DFT results

transition-state theory on r2SCAN+rVV10 gives the reaction pyrrole → NC4H4* + H* (by N-H scission) on bare W(110) (1.13 nm² cell, gas at 10 Pa) (remark: this method missed its lab check on sticking probabilities; assumes that the H is carried off; with estimated vibrations) a base-10 logarithm of the per-site net rate in s⁻¹ at 150 °C, assuming no competing reactions of 4.0, a base-10 logarithm of the per-site net rate in s⁻¹ at 250 °C, assuming no competing reactions of 4.4, a base-10 logarithm of the per-site net rate in s⁻¹ at 350 °C, assuming no competing reactions of 4.4 and a base-10 logarithm of the per-site net rate in s⁻¹ at 450 °C, assuming no competing reactions of 4.4.
r2SCAN+rVV10 predicts that the reaction Zn-O + HF → Zn-F + H-O of one molecule with one Zn-O bond in glassy InGaZnO₄ (lowest-lying among such bonds considered) (remark: this method missed its lab check on reaction energies; a learned potential made the glass; the search is unsure in glasses with a metal; includes a lasting rearrangement of the glass) has a reaction energy relative to the gas-phase molecule and the pristine glass (negative = exothermic) of -1.39 eV.
r2SCAN+rVV10 gives a surface O atom (bonded to H and 2 Hf; donating an H bond to O; 1.0 Å below the surface's top heavy atom; one of 3 alike) of HfO₂(1̄11) (monoclinic, hydroxylated, 2.3 terminal OH + 2.3 bridging OH + 2.3 H₂O per nm²) a bonded O–H distance of 0.97 Å, a minimum O–Hf bond length of 2.16 Å, a maximum O–Hf bond length of 2.22 Å and a H···O distance of the donated hydrogen bond of 2.19 Å.
r2SCAN+rVV10 gives vacancy-compensated Yb-doped Hf₀.₅Zr₀.₅O₂ in the antipolar Pbca structure, 18.8% Yb on cation sites, 4.69% V_O on O sites (zero stress, one Hf₁₃Zr₁₃Yb₆O₆₁ special quasirandom structure (SQS)) (remark: a more distorted form of the stress-free antipolar phase is lower) an ECN(O) of 3.4 and a d_mean(O), bond length of 2.151 Å.
r2SCAN+rVV10 with HSE06 band edges predicts that W on In's site in zinc-blende InP [F-43m] (with the pure elements as reservoirs) (remark: not checked against measurements) has a formation energy (EF = Eg/2) of 2.36 eV and a most stable charge state with the Fermi level at midgap of 1 e.
GGA-PBEsol predicts that the band of the antisymmetric Si-C stretch of CH3 bonded to Si (mixed with the rock of CH3 bonded to Si; one mode per cell) at the reacting site after the step O-H* + SiMe3(NMe2) → O-SiMe3* + HNMe2 on hydroxylated MgO(111), with 13.1 bridging OH per nm² (0.9 nm² per periodic cell) (remark: such values missed their lab check in r2SCAN+rVV10; the product may have lower forms) has a harmonic vibrational frequency of 632 cm⁻¹.
ωB97M-V//PBE0-D3(BJ) predicts that the gas-phase reaction ZrFCl3 → ZrCl3 + F (remark: not checked against measurements) has a bond strength as the dissociation enthalpy at T = 298 K of 629.7 kJ mol⁻¹, a ΔG_rxn at 298 K and 1 bar of 589 kJ mol⁻¹, a ΔG_rxn at 500 K and 1 bar of 562 kJ mol⁻¹ and a ΔG_rxn at 700 K and 1 bar of 536 kJ mol⁻¹.
HSE06 on r2SCAN+rVV10 geometries predicts that monolayer NbOCl₂ (NbOI₂ type) (relaxed from a polar initial structure) (remark: not checked against measurements) has a 2D in-plane polarisation of 140 pC/m and a cation effective charge over the full polar displacement of 9.6 e.
optB88-vdW//rev-vdW-DF2 gives Mo((CH3)3CN)2(C2H5)Cl adsorbed on Mo(110) (remark: the same calculation in rev-vdW-DF2 missed its lab check; a bond is so stretched that an adsorbate may be little more than its pieces; some starts fell apart, so it may be short-lived) an E_f [Mo(s)/CH₄(g)/NH₃(g)/HCl(g)/H₂(g) references] of 2.30 eV.
a collision-limit estimate on r2SCAN-D4//PBE0-D3(BJ) gives the gas-phase reaction SnMe3(OEt) → SnMe3 + OEt (remark: not checked against measurements) a log10 k∞ (s⁻¹), upper bound, 200 °C of -15.7, a log10 k∞ (s⁻¹), upper bound, 300 °C of -9.5 and a log10 k∞ (s⁻¹), upper bound, 400 °C of -5.2.
PBEsol + Boltzmann transport with a constant mean free path gives LaIn₃ [Pm3̄m] (crystal structure from r2SCAN) (remark: not checked against measurements) a transverse orbital magnetoresistance Δρ/ρ at Bλ = 100 T nm (averaged over three axes) of 2.3 %, a transverse orbital magnetoresistance Δρ/ρ at Bλ = 1000 T nm (averaged over three axes) of 46 %, an orbital contribution to the longitudinal magnetoresistance at Bλ = 100 T nm, averaged over x, y and z of 1.6 % and an orbital contribution to the longitudinal magnetoresistance at Bλ = 1000 T nm, averaged over x, y and z of 26 %.
ωB97M-V//ωB97X-D3(BJ) gives the gas-phase dissociative electron attachment e⁻ + GaMe(CF3) → Ga(CF3)⁻ + CH3 (remark: not checked against measurements) an Eth (thermochemical, 0 K) of 0.70 eV.
r2SCAN+rVV10 gives the reaction Si-N + HF → Si-F + H-N of one molecule with one Si-N bond in Si₄₄N₆₂H₂₆ model of a-SiN:H with 20% hydrogen content (single typical site: bond length 1.8 Å, Si under attack with 4 N neighbors, departing N with 3 Si neighbors and angles to the bond of 113° and 140°) (remark: this method missed its lab check on reaction energies; the glass is a bond-switching model; the attacked bond doesn't fully break) a Gibbs free energy of reaction at 25 °C with each gas at 1 bar of 1.01 eV, a Gibbs free energy of reaction at 400 °C with each gas at 1 bar of 1.61 eV and a Gibbs free energy of reaction at 900 °C with each gas at 1 bar of 2.39 eV.
HSE06 on r2SCAN+rVV10 geometries predicts that B1-phase AlN with Sc occupying 27.1% of cation sites (zero stress, one Al₃₅Sc₁₃N₄₈ special quasirandom structure (SQS)) (remark: this method missed its lab check) has a computed E_gap (counting any defect levels) of 2.80 eV.
B3LYP-D4/C-PCM with no outer waters predicts that [Ce(OH)₃(H₂O)₄]⁺ in aqueous solution (pent. bipyramidal, mult. = 1) has a largest harmonic wavenumber of 3836 cm⁻¹.
HISS predicts that a Si dangling bond (backed by two N and one O) with added H near the interface of Si2N2O on Si(001) (at a depth of 3.5 Å in amorphous Si₂N₂O from interface 1) (remark: one site in one model; a lower structure may be missing; not checked against measurements) has a passivation reaction energy referenced to molecular H₂ (EF at Si mid-gap, negative = exothermic) of -1.90 eV.